DFT results

- ZnO, C substituting for O, q = +3, S = 1/2, C displaced into an interstitial-vacancy-like configuration, defect density 1e20 cm⁻³, without electron-phonon scattering, isotropic average: HSE06 (partly with r2SCAN force constants) + T-matrix and Boltzmann transport (remark: the same calculation in r2SCAN missed its lab check on dopants that give free carriers; the defect's scattering is probably a little low; leaves out scattering by the defect's spin or reorientation; rough, as an atom is too loosely held to be harmonic) κ_L at 200 K 16.5 W m⁻¹ K⁻¹, κ_L at 400 K 12.0 W m⁻¹ K⁻¹, κ_L at 600 K 9.31 W m⁻¹ K⁻¹
- β-Si3N4, S substituting for N, site: N 2c (3-fold axis), charge state: -1, 1E20 defects/cc, w/o free-carrier scattering, directional avg.: PBEsol (partly with r2SCAN force constants) + T-matrix and Boltzmann transport (remark: the same calculation in r2SCAN missed its lab check on dopants that give free carriers; the defect's scattering is probably a little low; this method makes the pure crystal's conductivity far too high) κ_L at 200 K 122 W m⁻¹ K⁻¹, κ_L at 400 K 64.5 W m⁻¹ K⁻¹, κ_L at 600 K 45.1 W m⁻¹ K⁻¹
- ZnTe (F-43m), N on Te's site, charge -1, no free-carrier scattering, 1e20 defects/cm³: r2SCAN + T-matrix and Boltzmann transport (remark: this method missed its lab check on dopants that give free carriers; the defect's scattering is probably a little low) κ_L at 200 K 17.4 W m⁻¹ K⁻¹, κ_L at 400 K 9.56 W m⁻¹ K⁻¹, κ_L at 600 K 6.33 W m⁻¹ K⁻¹
- InN, La substituting for In, isotropic average, with 1e20 neutral defects per cm³: HSE06 (partly with r2SCAN force constants) + T-matrix and Boltzmann transport (remark: the same calculation in r2SCAN missed its lab check) κ_L at 200 K 108 W m⁻¹ K⁻¹, κ_L at 400 K 59.2 W m⁻¹ K⁻¹, κ_L at 600 K 39.9 W m⁻¹ K⁻¹
- rhombohedral ZnInGaO4 (R3m, No. 160), As in an interstitial position, modeled as ordered, 1 x 10^20 defects per cm^3 of charge +3, ignoring phonon scattering by free carriers, mean over all directions: r2SCAN + T-matrix and Boltzmann transport (remark: this method missed its lab check on dopants that give free carriers; the defect's scattering is probably a little low; the real, disordered material conducts heat much less well; rough, as an atom is too loosely held to be harmonic) κ_L at 200 K 16.2 W m⁻¹ K⁻¹, κ_L at 400 K 9.63 W m⁻¹ K⁻¹, κ_L at 600 K 6.97 W m⁻¹ K⁻¹
- MgO (Fm-3m), Hf on Mg's site, charge +1, 1 unpaired electron, no free-carrier scattering, 1e20 defects/cm³: PBEsol (partly with r2SCAN force constants) + T-matrix and Boltzmann transport (remark: the same calculation in r2SCAN missed its lab check on dopants that give free carriers; the defect's scattering is probably a little low; leaves out scattering by the defect's spin or reorientation; the force constants are rough; sensitive to a small gap between the defect's levels) κ_L at 200 K 40.0 W m⁻¹ K⁻¹, κ_L at 400 K 25.6 W m⁻¹ K⁻¹, κ_L at 600 K 17.9 W m⁻¹ K⁻¹
- cubic diamond (C), Ni substitutional, q = +2, defect density 1×10²⁰ cm⁻³, without phonon-carrier scattering: PBEsol (partly with r2SCAN force constants) + T-matrix and Boltzmann transport (remark: the same calculation in r2SCAN missed its lab check on dopants that give free carriers; from a small supercell, whose images affect the defect strongly) κ_L at 200 K 979 W m⁻¹ K⁻¹, κ_L at 400 K 519 W m⁻¹ K⁻¹, κ_L at 600 K 434 W m⁻¹ K⁻¹
- AlSb (F-43m), interstitial Cu, charge +1, no free-carrier scattering, 1e20 defects/cm³: r2SCAN + T-matrix and Boltzmann transport (remark: this method missed its lab check on dopants that give free carriers; the defect's scattering is probably a little low) κ_L at 200 K 41.8 W m⁻¹ K⁻¹, κ_L at 400 K 24.1 W m⁻¹ K⁻¹, κ_L at 600 K 16.9 W m⁻¹ K⁻¹
- Si, N in an interstitial position, q = -1, defect density 1×10²⁰ cm⁻³, without phonon-carrier scattering: r2SCAN + T-matrix and Boltzmann transport (remark: this method missed its lab check on dopants that give free carriers; rough, as an atom is too loosely held to be harmonic; its structure depends on the supercell's size) κ_L at 200 K 154 W m⁻¹ K⁻¹, κ_L at 400 K 75.9 W m⁻¹ K⁻¹, κ_L at 600 K 51.4 W m⁻¹ K⁻¹
- InAs, Sn substituting for As, charge state +1, 2 unpaired electrons, free-carrier scattering neglected, defect concentration 1 × 10²⁰ cm⁻³: PBEsol (partly with r2SCAN force constants) + T-matrix and Boltzmann transport (remark: the same calculation in r2SCAN missed its lab check on dopants that give free carriers; the defect's scattering is probably a little low; leaves out scattering by the defect's spin or reorientation; rough, as its electronic state depends on the k-points; the host's gap nearly or wholly closes in this functional) κ_L at 200 K 15.6 W m⁻¹ K⁻¹, κ_L at 400 K 8.62 W m⁻¹ K⁻¹, κ_L at 600 K 5.87 W m⁻¹ K⁻¹
- 4H-SiC (P6_3mc, No. 186), Ta substituting for C, 4H, C(k) site, charge state +2, 1 unpaired electron, off-center Ta, free-carrier scattering neglected, defect concentration 1×10²⁰ cm⁻³, directionally averaged: r2SCAN + T-matrix and Boltzmann transport (remark: this method missed its lab check on dopants that give free carriers; the defect's scattering is probably a little low; leaves out scattering by the defect's spin or reorientation) κ_L at 200 K 131 W m⁻¹ K⁻¹, κ_L at 400 K 76.9 W m⁻¹ K⁻¹, κ_L at 600 K 59.3 W m⁻¹ K⁻¹
- GaP, Al in an interstitial position, q = +1, defect density 1×10²⁰ cm⁻³, without phonon-carrier scattering: PBEsol (partly with r2SCAN force constants) + T-matrix and Boltzmann transport (remark: the same calculation in r2SCAN missed its lab check on dopants that give free carriers; the defect's scattering is probably a little low; may not be converged in the phonon mesh) κ_L at 200 K 47.8 W m⁻¹ K⁻¹, κ_L at 400 K 26.0 W m⁻¹ K⁻¹, κ_L at 600 K 18.6 W m⁻¹ K⁻¹
- zinc-blende GeSi (F-43m), W on Ge's site, ordered model, charge -2, no free-carrier scattering, 1e20 defects/cm³: r2SCAN + T-matrix and Boltzmann transport (remark: this method missed its lab check on dopants that give free carriers; the real, disordered material conducts heat much less well) κ_L at 200 K 57.6 W m⁻¹ K⁻¹, κ_L at 400 K 34.9 W m⁻¹ K⁻¹, κ_L at 600 K 26.7 W m⁻¹ K⁻¹
- monoclinic ZrO2, As substituting for O, O site with CN = 3, charge q = +5, As off-site after optimization, akin to a close interstitial–vacancy pair, carrier scattering excluded, defect conc. 1E20/cm³, directional avg.: r2SCAN + T-matrix and Boltzmann transport (remark: this method missed its lab check on dopants that give free carriers; the defect's scattering is probably a little low; the host's anharmonic force constants fit less well than usual) κ_L at 200 K 9.24 W m⁻¹ K⁻¹, κ_L at 400 K 5.83 W m⁻¹ K⁻¹, κ_L at 600 K 4.46 W m⁻¹ K⁻¹
- zinc-blende GaSb (F-43m), interstitial H, charge +1, no free-carrier scattering, 1e20 defects/cm³: r2SCAN + T-matrix and Boltzmann transport (remark: this method missed its lab check on dopants that give free carriers; the defect's scattering is probably a little low; rough, as an atom is too loosely held to be harmonic) κ_L at 200 K 37.3 W m⁻¹ K⁻¹, κ_L at 400 K 19.6 W m⁻¹ K⁻¹, κ_L at 600 K 12.9 W m⁻¹ K⁻¹
- bixbyite In2O3 (Ia-3), Bi on In's site, C2-symmetric In site, charge +2, no free-carrier scattering, 1e20 defects/cm³: r2SCAN + T-matrix and Boltzmann transport (remark: this method missed its lab check on dopants that give free carriers; the defect's scattering is probably a little low) κ_L at 200 K 20.1 W m⁻¹ K⁻¹, κ_L at 400 K 9.06 W m⁻¹ K⁻¹, κ_L at 600 K 6.09 W m⁻¹ K⁻¹
- α-Al2O3 (R-3c, No. 167), vanadium substituting for Al, neutral defect with 2 unpaired electrons, concentration 1 × 10²⁰ cm⁻³, directionally averaged: HSE06 (partly with r2SCAN force constants) + T-matrix and Boltzmann transport (remark: the same calculation in r2SCAN missed its lab check; leaves out scattering by the defect's spin or reorientation) κ_L at 200 K 63.3 W m⁻¹ K⁻¹, κ_L at 400 K 24.3 W m⁻¹ K⁻¹, κ_L at 600 K 15.7 W m⁻¹ K⁻¹